Ir(hfac) adsorbed on Ir(100), hfac: hexafluoroacetylacetonate by rev-vdW-DF2 (remark: this method missed its lab check) -> formation energy (against Ir(s), H2O(g), CH4(g), HF(g) and H2(g)) 8.83 eV
atomic H adsorbed on Mo(110) precovered with 2.3 acac per nm², 1.75 nm² cell, acac: acetylacetonate by RPBE//rev-vdW-DF2 (remark: the same calculation in rev-vdW-DF2 missed its lab check on clean surfaces; the layer has a lower arrangement that the search missed) -> formation energy (against H2(g)) -0.41 eV
C2(ads) on RuAl(110) with Al/Ru termination by rev-vdW-DF2 (remark: this method missed its lab check) -> formation energy (against CH4(g) and H2(g)) 3.23 eV
adsorbed CHCHCCHCCH on Rh(100) by r2SCAN+rVV10//rev-vdW-DF2 (remark: the same calculation in rev-vdW-DF2 missed its lab check) -> formation energy (against CH4(g) and H2(g)) 5.48 eV